{"formula": "antipolar orthorhombic Hf0.5Zr0.5O2 (space group Pbca) in which niobium substitutes for 12.5% of the cations and nitrogen for 6.25% of the anions", "case": "stress-free, one quasi-random Hf14Zr14Nb4O60N4 cell", "xc": "HSE06 on r2SCAN+rVV10 geometries", "remark": "not checked against measurements", "ΔE vs. Pca2_1 [meV per formula unit]": 0.0}
{"formula": "(101)-oriented α-cristobalite SiO2 with a single-silanol surface concentration of 4.9 × 10¹⁴ cm⁻²", "case": "surface O atom (bonded to H and Si, and to Al of the adsorbate; donating an H bond to O; 0.1 Å below the adsorbate-free surface's top heavy atom) beside intact adsorbed AlCl3, coverage 0.61 per nm²", "xc": "r2SCAN+rVV10", "oxygen–hydrogen bond length [Å]": 0.99, "oxygen–silicon bond length [Å]": 1.70, "r(O_surf–Al_ads) [Å]": 1.87, "donated H-bond length (H···O) [Å]": 1.93}
{"formula": "Ir(Me-amd)(CO)2/HCOOH process for thermal Ir ALD on Ir(111)", "case": "doses: 10 Pa for 2 s then 100 Pa for 10 s, with 5 s purges, Me-amd: N,N'-dimethylacetamidinate", "xc": "a mean-field microkinetic model on r2SCAN+rVV10//rev-vdW-DF2 (worse than guessing on published processes)", "remark": "this model missed its lab check; the model has no sink for the precursor's carbon, so any that stays limits growth; self-limited growth, with solid C favoured; growth that counts as self-limited may still rise with the dose", "net growth per cycle of iridium at a deposition temperature of 300 °C [atoms/nm²]": 4.9}
{"formula": "rock salt AlN with Mg on 4.17% of the cation sites and Ti on 4.17% of the cation sites", "case": "stress-free, one quasi-random Al44Mg2Ti2N48 cell", "xc": "r2SCAN+rVV10", "volume per cation [Å3]": 16.68}
{"formula": "[Pt(H2O)4]²⁺ + C2H3O2⁻ = [Pt(C2H3O2)(H2O)3]⁺ + H2O (aqueous)", "case": "ligand, in any protonation state: acetate", "xc": "r2SCAN-D4/SMD//B3LYP-D4 with 12 explicit outer waters", "remark": "the same calculation in ωB97M-V/SMD missed its lab check; the method's mean absolute error on like measurements is 1.9 log units", "log10 of the association constant at 25 °C": 5.2}
{"formula": "amorphous InGaZnO4", "case": "In atom (bonded to 5 O; 3.94 Å from the defect) at an O vacancy holding one H (charge +1; as H on metal; the missing O was bonded to 2 In, 1 Ga and 1 Zn; nearest metals Ga at 2.0 Å, In at 2.3 Å, Zn at 2.3 Å, In at 2.4 Å and Zn at 3.3 Å)", "xc": "HSE06 on r2SCAN geometries", "remark": "such values missed their lab check, which had only other elements; a learned potential made the glass", "¹¹⁵In NQCC (C_Q) [MHz]": -235}
{"formula": "CH3CH* + O* → CH3C* + OH* on Mo(110)", "xc": "rev-vdW-DF2", "remark": "this method missed its lab check", "activation energy relative to the separately adsorbed reactants [eV]": 1.11}
{"formula": "gaseous IrS3⁺", "case": "singlet, rearranged, cation of: iridium trisulfide", "xc": "ωB97X-D3(BJ)", "remark": "lacks the spin-orbit correction", "harmonic vibrational frequency of mode 1 of 6 (ascending order) [cm⁻¹]": 75, "harmonic vibrational frequency of mode 2 of 6 (ascending order) [cm⁻¹]": 101, "harmonic vibrational frequency of mode 3 of 6 (ascending order) [cm⁻¹]": 306, "harmonic vibrational frequency of mode 4 of 6 (ascending order) [cm⁻¹]": 374, "harmonic vibrational frequency of mode 5 of 6 (ascending order) [cm⁻¹]": 520, "harmonic vibrational frequency of mode 6 of 6 (ascending order) [cm⁻¹]": 673}
{"formula": "F-43m InP with [S_P] = 1.2×10²¹ cm⁻³ (6.25% of P sites)", "case": "periodic array of neutral dopants, at the undoped r2SCAN+rVV10 lattice, no spin-orbit coupling", "xc": "LAK on r2SCAN geometries", "remark": "the same calculation in HSE06 missed its lab check", "calculated ΔE_g (undoped host, same electron density, jellium background) [eV]": -0.007}
{"formula": "Pbcn-phase HfO2 with Sn substituting 3.12% of the cations", "case": "stress-free, one quasi-random Hf31SnO64 cell", "xc": "HSE06 on r2SCAN+rVV10 geometries", "remark": "not checked against measurements", "calculated E_gap (counting any defect levels) [eV]": 6.11}
{"formula": "*SiClF3 → *SiClF2 + *F on t-MoSi2(112) (tetragonal phase, Si-terminated)", "xc": "rev-vdW-DF2", "remark": "this method missed its lab check; only an estimate, as no saddle converged", "energy barrier for the surface reaction from the adsorbed initial state [eV]": 0.75, "apparent activation energy relative to the gas-phase reactant [eV]": 0.47}
{"formula": "Si-site Cl at the commensurate B20 CoSi(001)/TiN(111) heterointerface, Ti-terminated on the TiN side", "case": "one solute atom per 1.15 nm², matched at 6:15 surface cells, rotated by 0°, TiN strained by 1.5% and -2.4%", "xc": "PBEsol", "remark": "the same calculation in r2SCAN missed its lab check; an idealized interface, with no sites tried inside the TiN; the interface was relaxed in a higher electronic state; the conductor would break within itself first", "change in Griffith work of interfacial separation per solute atom (Rice-Wang, negative if embrittling), solute on the TiN fracture surface [eV]": -3.11}
{"formula": "CHCHCHCHCH* + O* → CHCHCHCCH* + OH* on Cu(111)", "xc": "optB88-vdW//rev-vdW-DF2", "remark": "the same calculation in rev-vdW-DF2 missed its lab check", "activation energy relative to the separately adsorbed reactants [eV]": 1.25}
{"formula": "surface-hydroxylated m-HfO2(-111) (2.3 OH_t and 2.3 OH_br per nm²)", "case": "surface O atom (bonded to 3 Hf, and to Si of the adsorbate; 1.0 Å below the adsorbate-free surface's top heavy atom) beside intact adsorbed Si(nPr)(OMe)3, coverage 0.76 per nm²", "xc": "HSE06 ΔSCF on r2SCAN+rVV10 geometries", "remark": "its lab check passed, but had no case like this", "O 1s core-level binding energy (CLBE, from the surface's pre-adsorption vacuum level, aligned to one measured peak) [eV]": 535.95, "O 1s binding energy shift relative to the substrate peak [eV]": 0.75}
{"formula": "SiI2OC(CH3)(CHC(CH3)(O))(a) fragmentation to acac(a) + SiI2(a) on (111)-oriented NiSi2 with a terminating layer of Si", "case": "acac: acetylacetonate", "xc": "RPBE//rev-vdW-DF2", "remark": "a reactant or product has no intact minimum; further bonds break past the saddle", "energy barrier for the surface reaction from the adsorbed initial state [eV]": 1.26}
{"formula": "slab model of the monoclinic ZrO2 (001) surface (P21/c, free-standing, 6 cation layers)", "case": "with 1 HCl taken up on each face per 27 Å² cell", "xc": "one-shot HSE06 on r2SCAN+rVV10 orbitals and geometries", "remark": "this method missed its lab check; sensitive to the arrangement of H; the k-mesh can miss a band edge", "E_vac − E_VBM(bulk) on the side with the higher vacuum level [eV]": 8.39, "ionisation potential from the bulk valence band maximum at the lower-vacuum-level face [eV]": 8.35}
{"formula": "Co", "sg": "P63/mmc", "case": "in compression along [10-10], other stresses relaxed", "xc": "PBEsol", "E_strain at 9% compressive strain [meV/atom]": 85.5, "E_strain at 9.2% compressive strain [meV/atom]": 89.5, "E_strain at 9.5% compressive strain [meV/atom]": 93.4, "E_strain at 10% compressive strain [meV/atom]": 100.1}
{"formula": "Pd in place of one Si atom in the top plane of the Ni/Si-terminated NiSi(111) surface", "case": "axes b < a < c", "xc": "rev-vdW-DF2", "remark": "this method missed its lab check on pure metals", "energy to replace one silicon atom with palladium using the elemental solids as reservoirs [eV]": 0.68, "energy of the impurity at this site relative to the same kind of site 4.9 Å deep (negative means more stable here) [eV]": -0.66}
{"formula": "substitutional N at the O site in a-InGaZnO with In:Ga:Zn = 1:3:2", "case": "at an O site originally bonded to Ga at 1.86 Å, Ga at 1.89 Å, In at 2.19 Å, Fermi level at the conduction band minimum, against ½N2 and ½O2", "xc": "HSE06", "remark": "a learned potential made the glass; not checked against measurements, and a related check on crystals missed; one site in one model; includes a lasting rearrangement of the glass", "formation energy at charge +1 [eV]": 5.91}
{"formula": "solid Zn(C7H9N)2(C2H3OS)2 (C7H9N has SMILES Cc1cncc(C)c1, C2H3OS has SMILES CC(=O)[S-])", "case": "molecular crystal, space group P-1, 2 formula units per primitive cell", "xc": "r2SCAN+rVV10//rev-vdW-DF2", "remark": "the same calculation in rev-vdW-DF2 missed its lab check on differences between like compounds", "vibrationless sublimation energy Δ_subE at 0 K [kJ mol⁻¹]": 194.5, "sublimation enthalpy at 298 K, estimated as the static lattice energy magnitude minus 2RT [kJ mol⁻¹]": 189.5}
{"formula": "the gas-phase ion-pair formation e⁻ + SbH2(NH2) → SbH(NH2)⁺ + H⁻ + e⁻", "xc": "B2GP-PLYP-D3(BJ)//ωB97X-D3(BJ)", "remark": "not checked against measurements", "E_th (thermochemical, 0 K) [eV]": 9.27}
{"formula": "SiHN(CH3)2* → SiN(CH3)2* + H* on the Si-terminated NbSi2(10-12) surface", "xc": "rev-vdW-DF2", "remark": "not checked against measurements", "Δ_rE for separately adsorbed species [eV]": -0.25}
{"formula": "HF-promoted aqueous hydrolysis of Si(OH)2F-F at the Si-F bond", "case": "3 further explicit waters, etchant at 1 mol/L, an alternative to the lowest path found, associative path", "xc": "ωB97M-V/SMD//B3LYP-D4", "remark": "this method missed its lab check", "Gibbs free energy barrier at 25 °C (largest rise from the reactants or any preceding minimum) [kJ mol⁻¹]": 58.5}
{"formula": "gaseous MgHEt⁻", "case": "doublet, anion of: ethylhydridomagnesium", "xc": "ωB97X-D3(BJ)", "remark": "the ion is at best metastable", "ZPVE [eV]": 1.812}
{"formula": "HF on unpassivated GaSb(110)", "case": "coverage 0.63 per nm², intact", "xc": "HSE06-D3//r2SCAN+rVV10", "remark": "the same calculation in r2SCAN+rVV10 missed its lab check", "adsorption energy, negative when adsorption is favourable [eV]": -0.40}
{"formula": "InAl7N8", "sg": "Cm", "case": "Mo at the In position (MoIn), an ordered alloy, with the pure elements as reservoirs", "xc": "HSE06", "remark": "a hybrid suits this metal reservoir poorly; not checked against measurements", "formation energy in the -1 charge state with the Fermi level at the valence band maximum [eV]": 5.95}
{"formula": "CO2 adsorption on Si-terminated MnP-type RhSi(011), axes ordered b < a < c", "xc": "rev-vdW-DF2", "zero-point energy change on adsorption (ΔZPE) [eV]": 0.01, "net QTAIM charge on the adsorbate [e]": -0.98, "ΔΦ upon adsorption (1 adsorbate per 1.58 nm²) [eV]": 0.43, "highest harmonic wavenumber of the adsorbate [cm⁻¹]": 1704}
{"formula": "a bilayer of α-In2Se3-type Ga2Se3 (fourfold side down) on α-In2Se3-type Ga2Se3 (fourfold side up) in AcBbA BaAcB stacking", "case": "sites lettered from the bottom, anions in capitals", "xc": "optB86b-vdW", "remark": "not checked against measurements; sensitive to the choice of valence shells", "vdW gap d_vdW (atomic plane to atomic plane) [Å]": 3.249}
{"formula": "amorphous Ta3N5", "case": "reaction Ta-N + HF → Ta-F + H-N of one molecule with one Ta-N bond, at one 2.11 Å bond picked for a low transition state, with the attacked Ta bonded to 7 N, and the leaving N to 3 Ta at angles of 91° and 138° to the bond", "xc": "r2SCAN+rVV10", "remark": "this method missed its lab check on reaction energies; a learned potential made the glass; other bonds change too; the search is unsure in glasses with a metal; the molecule splits at another bond first; the attacked bond doesn't fully break", "G(products) − G(reactants) at 25 °C with each gas at 1 bar [eV]": -0.39, "G(products) − G(reactants) at 400 °C with each gas at 1 bar [eV]": 0.21, "G(products) − G(reactants) at 900 °C with each gas at 1 bar [eV]": 0.98}
{"formula": "C-on-O substitutional defect near the amorphous Al2O3/amorphous InGaZnO4 heterointerface", "case": "1.2 Å into the amorphous InGaZnO4 from interface 1", "xc": "HSE06", "remark": "one site in one model; one charge is only metastable; the glass itself may hold the carrier; includes a wider rearrangement of the stack; this method missed its lab check", "+4/0 trap level above the valence band edge of amorphous InGaZnO4 [eV]": 3.04, "+3/+2 trap level above the valence band edge of amorphous InGaZnO4 [eV]": 2.66, "+1/0 trap level above the valence band edge of amorphous InGaZnO4 [eV]": 2.78}
{"formula": "bare (001) surface of C54-TiSi2", "case": "Ga atom (bonded to 3 C, and to Si and Ti of the surface) of intact adsorbed GaMe3, coverage 0.64 per nm²", "xc": "r2SCAN+rVV10", "remark": "the thin slab distorts; the surface is metastable, as it has a lower form; at best metastable, as a reacted form is lower", "d_min(Ga–C) [Å]": 1.99, "max. Ga-C bond distance [Å]": 2.05, "Ga–Si bond length to the surface [Å]": 2.46, "Ga–Ti bond length to the surface [Å]": 3.10, "height relative to the topmost heavy atom of the surface before adsorption [Å]": 2.2}
{"formula": "self-trapped holes (a peroxide at charge +2) in amorphous In-Ga oxide (In:Ga = 1:2)", "case": "on atoms within a few Å of an O site at the top of the valence band, originally bonded to Ga at 1.84 Å, Ga at 1.87 Å, Ga at 1.89 Å", "xc": "DD-PBE0", "remark": "a learned potential made the glass; not checked against measurements, and a related check on crystals missed; one site in one model", "(+2/0) transition level below the conduction band [eV]": 2.43, "(+2/0) transition level above the valence band [eV]": 1.63}